Computed values

Calculations on Hg2WO4 (P2/c) with DFT-r2SCAN yield a calculated direct band gap of 3.00 eV.
With DFT-HSE06, we obtain for Hg7Sb2OF14 (P1) a calculated direct band gap of 2.88 eV.